Pd5AuIn2 [I4/mmm] was studied in r2SCAN meta-GGA, where its lattice constant a equals 5.799 Å and its lattice constant c equals 7.799 Å.
Substitutional sulfur on the iodine site (S_I) (site 1 of 2) in CuFeBr₂I₂ [P1] (1 out of 8) was studied in HSE06 hybrid DFT, where its lattice constant a equals 6.298 Å, its lattice constant b equals 6.250 Å, its lattice constant c equals 6.920 Å, its mean distance from the doped site to its 2 nearest neighbours equals 2.169 Å and its change in volume per atom equals -2.418 %.
Ge₈SSe₃Te₄ [Pm] was studied in r²SCAN+rVV10, where its lattice constant a equals 8.384 Å, its lattice constant b equals 4.051 Å and its lattice constant c equals 11.76 Å.
Within r2SCAN meta-GGA, substitutional rhodium on the tellurium site (Rh_Te) in beta-tellurium trioxide (1 out of 8) is found to have a lattice constant a of 4.925 Å, a lattice constant c of 13.08 Å, a mean distance from the doped site to its 6 nearest neighbours of 1.922 Å and a change in volume per atom of -0.771 %.
Within r2SCAN meta-GGA, substitutional gallium on the silicon site (Ga_Si) (site 1 of 6) in SnGe₃Si₆ [Imm2] (1 out of 18) is found to have a lattice constant a of 3.976 Å, a lattice constant b of 3.953 Å, a lattice constant c of 28.30 Å, a mean distance from the doped site to its 4 nearest neighbours of 2.416 Å and a change in volume per atom of 0.478 %.
Substitutional vanadium on the titanium site in Ti₂GaC MAX phase [P6₃/mmc] (1 out of 16) was studied in r2SCAN meta-GGA, where its lattice constant a equals 3.060 Å, its lattice constant c equals 13.30 Å, its mean distance from the doped site to its 3 nearest neighbours equals 2.031 Å and its change in volume per atom equals -0.962 %.
Substitutional copper on the germanium site (Cu_Ge) in GeF₂ (germanium difluoride) [P2₁2₁2₁] (1 out of 8) was studied in r²SCAN+rVV10, where its lattice constant a equals 4.794 Å, its lattice constant b equals 4.768 Å, its lattice constant c equals 8.167 Å, its mean distance from the doped site to its 2 nearest neighbours equals 1.866 Å and its change in volume per atom equals 1.485 %.
Within r2SCAN meta-GGA, In substituting for Ge in Sc2CoAl4Ge2 [I4/mmm] (1 in 8) is found to have a lattice constant a of 4.031 Å, a lattice constant c of 18.88 Å, a mean distance from the doped site to its 9 nearest neighbours of 2.878 Å and a change in volume per atom of 1.469 %.